HfN₃Ti₂ (P4/nmm), neutral Ti antisite on the Hf site (Ti(Hf)), cell size N_atoms = 48
functional: r²SCAN
mean outward NN displacement Δr around the defect: -0.021 Å
greatest distance moved by any host atom: 0.049 Å

Cd₃S₄Se₂Zn₃(100) (C2), film thickness 6.0 Å
functional: EV93
ionisation energy: 5.55 eV

N₄Ta₃V(112̄0) (P6̄m2), film thickness 4.3 Å
functional: r2SCAN+D3(BJ)
electron work function: 4.11 eV

UPTe (I4/mmm)
functional: LDA
density of states within about 0.4 eV of the Fermi energy: 2.094 states/eV per atom
spin polarization near the Fermi level: 57.23 %
largest on-site spin moment: 1.232 Bohr magnetons
experiment: ordered moment = 1.4 μB (UGeTe type, for U)